DFT (PBEsol) run on AgCdO2 (R-3m, no. 166) finished: energy of formation = -0.46 eV per atom
r2SCAN+D3(BJ) run on InGaSSe (R3m) finished: energy of formation = -0.70 eV per atom
DFT (PBE) run on LaAg2 (Imma, no. 74) (remark: doubtful: it includes the strain energy of another functional's geometry) finished: energy of formation = -0.29 eV per atom
DFT (PBEsol) run on Na2ClF (P4/mmm, no. 123) finished: energy of formation = -2.15 eV per atom
RPBE run on rutile-type SiO2 (remark: doubtful: it includes the strain energy of another functional's geometry) finished: energy of formation = -2.37 eV per atom [observed: formation enthalpy -874.4 kJ/mol (stishovite, 298 K)]
SCAN run on YReRh2Si2 (Cmmm, no. 65) (remark: doubtful: it includes the strain energy of another functional's geometry) finished: energy of formation = -0.80 eV per atom
SevenNet-l3i5 (machine-learned potential) run on K2AgSbBr6 (Fm-3m, no. 225) finished: energy of formation = -1.10 eV per atom
PET-OMat-S (machine-learned potential) run on Pb5C3Ge2 (R3m, no. 160) finished: energy of formation = 1.05 eV per atom
rev-vdW-DF2 run on ordered Ta0.5Nb0.5Re (P2/m, no. 10) (remark: doubtful: it includes the strain energy of another functional's geometry) finished: energy of formation = -0.17 eV per atom
SevenNet-0 (machine-learned potential) run on Sc2SeTe2 (Cm, no. 8) (remark: doubtful: it includes the strain energy of another functional's geometry) finished: energy of formation = -1.21 eV per atom
DFT (PBE) run on TaNb3C4 (P-6m2) finished: energy of formation = -0.49 eV per atom
DFT (PBEsol) run on Co3PdMn3 (R3, no. 146) finished: energy of formation = 0.11 eV per atom
DFT (PBEsol) run on Sr3SnTiO7 (I4mm, no. 107) finished: energy of formation = -2.82 eV per atom
DFT (PBE) run on MnFeNi2 (Pmmm, no. 47) (remark: doubtful: it includes the strain energy of another functional's geometry) finished: energy of formation = -0.04 eV per atom
DFT (PBEsol) run on Pd8Ta3Si (P-6m2, no. 187) finished: energy of formation = -0.32 eV per atom
PBEsol+D3 run on KLaSn2O6 (I-42m, no. 121) finished: energy of formation = -2.24 eV per atom
DFT (PBEsol) run on TiCoNiSi6 (P3m1, no. 156) finished: energy of formation = -0.48 eV per atom
r2SCAN+D3(BJ) run on ordered Hf0.25Zr0.75O2 (Pm-3m, no. 221) finished: energy of formation = -3.75 eV per atom
DFT (r2SCAN) run on Nb2Mo2Ge3Si5 (Amm2) finished: energy of formation = -0.31 eV per atom
DFT (r2SCAN) run on Sr2SnTiO6 (P4/mmm, no. 123) finished: energy of formation = -2.95 eV per atom
DFT (PBE) run on Hf2Ta2Mo5Cr3 (P63/mmc) finished: energy of formation = -0.06 eV per atom
DFT-LDA run on SnHgS2 (P-6m2, no. 187) (remark: doubtful: it includes the strain energy of another functional's geometry) finished: energy of formation = -0.14 eV per atom
AM05 run on Mg6S4SeTe (P3m1, no. 156) finished: energy of formation = -1.19 eV per atom
DFT-LDA run on Ta3MoC4 (Pm-3m, no. 221) (remark: doubtful: it includes the strain energy of another functional's geometry) finished: energy of formation = -0.47 eV per atom
MACE-MPA-0 (machine-learned potential) run on Pb2HfSnO6 (I4/m, no. 87) finished: energy of formation = -2.14 eV per atom
PBE+rVV10L run on Ba2TiRuO6 (Fm-3m) finished: energy of formation = -2.57 eV per atom
SevenNet-0 (machine-learned potential) run on NaLiHg (P-6m2, no. 187) finished: energy of formation = -0.19 eV per atom
PET-MAD-S 1.6+D3(BJ) (machine-learned potential) run on InBNAs (P-6m2, no. 187) finished: energy of formation = 0.35 eV per atom
DFT (r2SCAN) run on rock-salt VH (Fm-3m, no. 225) finished: energy of formation = -0.19 eV per atom
PBE+D3 run on La5N4As (C2/m, no. 12) finished: energy of formation = -1.32 eV per atom
DFT (PBE) run on LaPd3N2I2 (Cc, no. 9) finished: energy of formation = -0.23 eV per atom
DFT (PBEsol) run on Ta2NbMoP4 (Pm, no. 6) (remark: doubtful: it includes the strain energy of another functional's geometry) finished: energy of formation = -0.85 eV per atom